Calculated properties

When the gas-phase reaction BH2N(C(CH3)(NCH(CH3)2))(CH(CH3)2) → CH3CH(CH3)NC(CH3)NC(CH3)CH3 + BH3 is calculated with transition-state theory on ωB97M-V//PBE0-D3(BJ) with Lindemann falloff (remark: this method missed its lab check on main-group rates; the saddle lies below the separated products), the log10 of the upper-bound rate coefficient in s⁻¹ (300 °C, 100 Pa N2 buffer gas) is -2.7.